formula, symmetry, system, functional, remark, computed Eg [eV]
La3PAs2, Immm, "(001) surface, 12.9 Å film", HSE06, doubtful: the gap is so narrow that the bands may be crossed or inverted, 0.14